DFT results

## Ga3AlP4 [P-43m], interstitial Fe, an ordered alloy
r2SCAN results
Bader charge of the Fe atom (defect charge +2): 0.76 e
Bader charge of the Fe atom (defect charge +1): 0.55 e
Bader charge of the Fe atom (defect charge 0): 0.28 e